[PET-OMAD-S (machine-learned potential)] Sr2Sn2SeS3 [#8]: highest zone-centre vibration of the computed cell = 232.2 cm⁻¹, energy of mixing from SrSnS2 and SrSnSe2 in the Cm structure = -6.564 meV/atom
[GGA-PBEsol] La-Pt-Pd-Al compound LaPtPdAl2 [#129], neutral vacant Pt site, 30-site supercell, all Δμ = 0 relative to the elemental phases: formation energy = 3.3 eV